Simulation summary

## HfSSe (P2_1/m, no. 11), 2D form, layer count 3
HSE06@PBE results
electron affinity (EA): 4.71 eV